crystal	symmetry	case	functional	remark	result
MgF2 bulk phase	P42/mnm	etch reaction MgF2(s) + 2 Hhfac(g) → Mg(hfac)2(g) + 2 HF(g)	rev-vdW-DF2//r2SCAN+rVV10	only r2SCAN+rVV10 has a lab check's verdict	overall reaction energy per removed atom 2.18 eV
diamond cubic elemental silicon	-	substitutional Co impurity (Co_Si), neutral, 1 unpaired electron, 1e20 defects/cm³	PBEsol (partly with r2SCAN force constants) + T-matrix and Boltzmann transport	the same calculation in r2SCAN missed its lab check; leaves out scattering by the defect's spin or reorientation; rough, as its electronic state depends on the k-points	average phonon-defect relaxation rate 1/τ at 1 THz, force-constant change only 7.5 ns⁻¹; average phonon-defect relaxation rate 1/τ at 1.5 THz, force-constant change only 190 ns⁻¹; average phonon-defect relaxation rate 1/τ at 2 THz, force-constant change only 420 ns⁻¹; average phonon-defect relaxation rate 1/τ at 3 THz, force-constant change only 72 ns⁻¹; average phonon-defect relaxation rate 1/τ at 4 THz, force-constant change only 100 ns⁻¹; average phonon-defect relaxation rate 1/τ at 6 THz, force-constant change only 100 ns⁻¹